Compound; Case; Theory; Remark; Classical electron capture barrier at charge 0 from the configuration coordinate diagram [eV]
monoclinic HfO₂; vacant Hf site, N↑ − N↓ equivalent to 0 μB at q = 0 and 1 μB at q = -1; HSE06; "a lower electronic state was found; the carrier changes its orbital on the way; one vibration describes it poorly; from an extrapolated curve; such barriers missed their lab check, and real ones can be far lower"; 0.04